hexagonal Mg₂RhGa (space group P6₃/mmc), neutral antisite Ga on the Rh sublattice (Ga_Rh), 32-site supercell, all Δμ = 0 relative to the elemental phases by MACE-MPA-0 (machine-learned potential) => formation energy 1.3 eV
monoclinic Pd₇In₃ (space group C2/m), neutral antisite Pd on the In sublattice (Pd_In) (next to 12 Pd), palladium-rich, 30 atoms/cell by PET-MAD-S 1.6 (machine-learned potential) => formation energy 0.0 eV
tetragonal La₂NiN₂ (space group I4/mmm), neutral N vacancy (V_N), 25-site supercell, all Δμ = 0 relative to the elemental phases by PBEsol => formation energy 3.0 eV
Cs2LiTlCl6 (space group Fm-3m), neutral Cs vacancy, 30-atom cell, from the pure elements by rMS-RPBEl (remark: doubtful: it includes the strain energy of another functional's geometry) => formation energy 5.5 eV
tetragonal CaY₈ (space group I4/mmm), neutral interstitial C atom (Cᵢ), yttrium-rich, 27 atoms/cell by MACE-MPA-0 (machine-learned potential) => formation energy -0.9 eV
monoclinic Mo₄S₇Te (space group Cm), neutral native Te interstitial (Teᵢ), 24-site supercell, all Δμ = 0 relative to the elemental phases by r²SCAN+D3(BJ) (remark: doubtful: the cells may differ in a second way, such as a distortion that only some of them made, so their differences needn't come from the stated change) => formation energy 2.9 eV
monoclinic Rb₆AlSb₃ (space group P2₁/m), neutral native Rb interstitial (Rbᵢ), 40-site supercell, all Δμ = 0 relative to the elemental phases by r²SCAN+D4 (remark: doubtful: it includes the strain energy of another functional's geometry) => formation energy 1.4 eV
monoclinic In₅AsSb₄ (space group Cm), neutral Sb vacancy (V_Sb) (site 2 of 2), 30-site supercell, all Δμ = 0 relative to the elemental phases by SCAN (remark: doubtful: it includes the strain energy of another functional's geometry) => formation energy 2.5 eV
orthorhombic Na₂SnBr₄ (space group Cmmm), neutral Br vacancy (V_Br) (5-fold site), 28-site supercell, all Δμ = 0 relative to the elemental phases by optB86b-vdW (remark: doubtful: it includes the strain energy of another functional's geometry) => formation energy 3.7 eV
orthorhombic MgAg₂TeSe₄ (space group Imma), neutral Mg vacancy (V_Mg), 32-site supercell, all Δμ = 0 relative to the elemental phases by MS-PBEl (remark: doubtful: it includes the strain energy of another functional's geometry) => formation energy 2.9 eV
monoclinic TaW₃S₃Se₅ (space group Cm), neutral native Ta interstitial (Taᵢ), 24-site supercell, all Δμ = 0 relative to the elemental phases by rVV10 (remark: doubtful: the cells may differ in a second way, such as a distortion that only some of them made, so their differences needn't come from the stated change) => formation energy 2.0 eV
hexagonal CaCo₃B₂ (space group P6/mmm), neutral Co vacancy (V_Co), 36-site supercell, all Δμ = 0 relative to the elemental phases by r2SCAN => formation energy 2.2 eV
cubic Cs₂SrCdCl₆ (space group Fm3̄m), neutral antisite Cd on the Sr sublattice (Cd_Sr), 40-site supercell, all Δμ = 0 relative to the elemental phases by r2SCAN => formation energy 4.3 eV
rhombohedral Li₅Tl₂ (space group R3̄m), neutral Li vacancy (V_Li) (site 1 of 3), lithium-rich, 28 atoms/cell by rVV10 (remark: doubtful: it includes the strain energy of another functional's geometry) => formation energy 0.7 eV
tetragonal Zr₃TiO₈ (space group I4̄2m), neutral Zr vacancy (V_Zr) (8-fold site), 24-site supercell, all Δμ = 0 relative to the elemental phases by r2SCAN => formation energy 17.5 eV
W6IrCo (space group Pm-3), neutral Ir-on-W antisite, 32-atom cell, from the pure elements by r2SCAN => formation energy -0.4 eV
trigonal Zr₃S₄Te₂ (space group P3m1), neutral Zr vacancy (V_Zr) (site 3 of 3), 36-site supercell, all Δμ = 0 relative to the elemental phases by rev-vdW-DF2 (remark: doubtful: it includes the strain energy of another functional's geometry) => formation energy 4.8 eV
rhombohedral LiFePb₂O₆ (space group R3), neutral Li vacancy (V_Li), 40-site supercell, all Δμ = 0 relative to the elemental phases by HSE06 (remark: doubtful: it includes the strain energy of another functional's geometry) => formation energy 3.6 eV
tetragonal ScPdNi₂ (space group P4/mmm), neutral Pd vacancy (V_Pd), 32-site supercell, all Δμ = 0 relative to the elemental phases by AM05 (remark: doubtful: it includes the strain energy of another functional's geometry) => formation energy 2.3 eV
rhombohedral Zn₇S₂Te₅ (space group R3m), neutral antisite Te on the Zn sublattice (Te_Zn) (site 7 of 7), 42-site supercell, all Δμ = 0 relative to the elemental phases by r²SCAN+SOC (remark: doubtful: it includes the strain energy of another functional's geometry) => formation energy 2.1 eV
cubic Ba₄CaSn₃O₁₂ (space group Im3̄m), neutral interstitial C atom (Cᵢ), 40-site supercell, all Δμ = 0 relative to the elemental phases by PBEsol (remark: doubtful) => formation energy -5.0 eV
tetragonal YMn₂Al₅ (space group I4/mmm), neutral antisite Y on the Al sublattice (Y_Al) (12-fold site), 32-site supercell, all Δμ = 0 relative to the elemental phases by r²SCAN+rVV10 (remark: doubtful: it includes the strain energy of another functional's geometry) => formation energy 1.3 eV
MgCd3SeTe3 (space group R3m), neutral Te vacancy (site 2 of 3), 32-atom cell, from the pure elements by HSE06 (remark: doubtful: it includes the strain energy of another functional's geometry) => formation energy 2.8 eV
monoclinic Pb₁₀S₉Se (space group C2/m), neutral S vacancy (V_S) (site 3 of 5), 40-site supercell, all Δμ = 0 relative to the elemental phases by LDA (remark: doubtful: it includes the strain energy of another functional's geometry) => formation energy 2.5 eV
tetragonal Hf₅Fe₂Au (space group I4/mcm), neutral Fe vacancy (V_Fe), 32-site supercell, all Δμ = 0 relative to the elemental phases by r²SCAN+rVV10 (remark: doubtful: it includes the strain energy of another functional's geometry) => formation energy 1.3 eV
tetragonal Y₃TaPt₁₂ (space group P4/mmm), neutral Y vacancy (V_Y) (site 2 of 2), 32-site supercell, all Δμ = 0 relative to the elemental phases by r2SCAN => formation energy 5.6 eV
orthorhombic HfTi₇N₄ (space group Imm2), neutral N vacancy (V_N) (site 2 of 3), 36-site supercell, all Δμ = 0 relative to the elemental phases by HSE06 (remark: doubtful: it includes the strain energy of another functional's geometry) => formation energy 4.4 eV
YRhGe (space group Pnma), neutral Ge vacancy, 24-atom cell, from the pure elements by PBEsol => formation energy 3.0 eV
Zr5C3Sn2 (space group P-1), neutral Zr vacancy (site 2 of 3), 30-atom cell, from the pure elements by MACE-MPA-0 (machine-learned potential) => formation energy 4.0 eV
monoclinic Ta₄Nb₃VC₈ (space group P2/m), neutral Ta vacancy (Vac_Ta) (site 1 of 3), 32-site supercell, all Δμ = 0 relative to the elemental phases by HSE06 (remark: doubtful: it includes the strain energy of another functional's geometry) => formation energy 4.8 eV
trigonal Mg₃Y₃Zn₂Al (space group P31m), neutral Zn vacancy (V_Zn), 27-site supercell, all Δμ = 0 relative to the elemental phases by MS0 (remark: doubtful: it includes the strain energy of another functional's geometry) => formation energy 1.7 eV
cubic TiPdNiGa (space group F4̄3m), neutral Pd vacancy (V_Pd), 32-site supercell, all Δμ = 0 relative to the elemental phases by PET-OMat-S (machine-learned potential) => formation energy 1.1 eV